Task: estimate the DFT-r2SCAN result for the (010) surface plane of GaLiNa2As2 (Cmce) (Na termination above As, from the bulk band edges).
Answer: electron affinity 1.44 eV